Simulation summary

Crystal, Case, Theory, Remark, Result
zircon (ZrSiO4), cerium substitutional on silicon (CeSi), DFT-HSE06, a charge may not be stable; not checked against measurements, emission FWHM at 300 K for hole capture in charge state -1 0.75 eV
near-interface Ga vacancy in a pseudomorphic Al0.5Ga0.5N/GaN(0001) heterostructure, "6.2 Å into the GaN from interface 1 (Ga-face (0001) GaN against Al0.5Ga0.5N), site bonded to 4 N", DFT-HSE06, one site in one model; the defect moves or rebonds away from this site; this method missed its lab check, "+3/0 trap level above the Al0.5Ga0.5N valence band edge 1.34 eV; Ec − E(+3/0), Al0.5Ga0.5N 2.81 eV"
otherwise clean Ge(001)-2×1, "reaction Al(CH3)2* → AlCH3* + CH3* (decomposition of an adsorbed fragment; the group's CH3 moves to a surface Ge atom that is three or more bonds from its site, and its Al atom bonds to a surface Ge atom that is two bonds from its site) at the two atoms of one dimer (Ge-Al(CH3)2 and Ge-CH3), 2.56 nm² cell", r²SCAN+rVV10, "not checked against measurements; a state with two lone dangling bonds may have a lower, spin-polarized form", ΔE_rxn -0.21 eV
gaseous LaCl2(OiPr), name: dichloro(isopropoxo)lanthanum, G0W0@ωB97X-D3(BJ)//ωB97X-D3(BJ), not checked against measurements, "binding energy of occupied level 1 counted down from the HOMO, degenerate levels counted once 10.3 eV; binding energy of occupied level 2 counted down from the HOMO, degenerate levels counted once 10.9 eV; binding energy of occupied level 3 counted down from the HOMO, degenerate levels counted once 11.1 eV; binding energy of occupied level 4 counted down from the HOMO, degenerate levels counted once 11.2 eV; binding energy of occupied level 5 counted down from the HOMO, degenerate levels counted once 11.5 eV; binding energy of occupied level 6 counted down from the HOMO, degenerate levels counted once 11.7 eV"
4H-SiC, "phosphorus-magnesium pair (PSi–MgSi), 4H polytype, charge 0, spin 1/2, on the quasi-cubic site of Si and the quasi-cubic site of Si, about C1 symmetry, nucleus: C with 4 Si at 1.88 to 1.90 Å, 2.87 Å from the atom with the most spin", PBEsol on HSE06 geometries, -, isotropic HFCC for ¹³C 10.7 MHz; ¹³C anisotropic hyperfine parameter b (A∥ = a + 2b) 5.93 MHz; site spin magnetisation (Voronoi-cell integration) 0.055 electrons
a-In–Ga–Zn–O with cation ratio In:Ga:Zn = 1:3:6, "O atom (bonded to 2 Ga and 1 Zn at 1.84 to 1.95 Å) (the lower in coupling of 2 such), defect-free, melt-quenched sample 8", HSE06 on r²SCAN geometries, such values missed their lab check; a learned potential made the glass, ¹⁷O NMR quadrupolar coupling parameter C_Q 4.25 MHz
V_O with added S near the a-Al2O3/a-InGaZnO4 interface, "within non-crystalline InGaZnO4, 0.2 Å from interface no. 1", HISS, one site in one model; a lower structure may be missing; the passivant doesn't stay bonded at the defect; includes a wider rearrangement of the stack; an unsure charge correction; its depth differs with its charge; not checked against measurements, "binding energy of S relative to a free S atom (positive if bound), Fermi level at the VBM of amorphous InGaZnO4 12.58 eV; binding energy of S relative to a free S atom (positive if bound), Fermi level at midgap of amorphous InGaZnO4 5.48 eV"
SiH2Cl2* → SiHCl2* + H* on a CoSi(100) slab (Co/Si-terminated) with a preadsorbed EtCp coverage of 1.9 nm⁻², simulation cell of 1.56 nm² in the surface plane, RPBE//rev-vdW-DF2, the clean surface's value is doubtful; the clean surface's cell may differ in width, "ETS(covered) − ETS(clean), both relative to the gas phase 0.17 eV"